compound, functional, "dTS(Mo-N), breaking bond [Å]", "ν_imag of the transition state (magnitude, slab frozen) [cm-1]", net Bader charge of the adsorbate at the transition state [e], ZPE correction to the forward barrier [eV]
reaction Mo((CH3)3CN)2(HN(CH3)2)(NH)* → Mo((CH3)3CN)2(NH)* + HN(CH3)2* on Mo/N-terminated β-Mo2N(001), rev-vdW-DF2, 2.85, 61, -1.29, -0.04